Calculated properties

crystal; case; method; remark; total energy minus the combined energy of 0.5 CaTiO3 and 0.5 LaAlO3, each in the perovskite structure [meV per formula unit]
perovskite CaTiO3 with 4 La for Ca and 4 Al for Ti in 8 formula units; one quasi-random cell, stress-free; DFT (PBEsol); "not checked against measurements; the perovskite cell's tilts and polarity may come from its cation order"; 65.2